{"compound": "monoclinic hafnium oxide", "system": "carbon atom occupying an oxygen lattice site (C_O), charge -1, spin 1/2, on the O site with 4 Hf at a mean 2.20 Å, about C1 symmetry, nucleus: Hf with 6 O at 2.05 to 2.29 Å and 1 C at 2.18 Å, 2.18 Å from the atom with the most spin", "method": "DFT-HSE06", "remark": "this charge is never the stable one; the isotropic part lacks core polarization", "principal component of A(¹⁷⁷Hf) with the smallest absolute value [MHz]": 29.9, "¹⁷⁷Hf principal hyperfine coupling constant (middle by magnitude) [MHz]": 32.0, "¹⁷⁷Hf A-tensor eigenvalue of largest magnitude [MHz]": 46.9}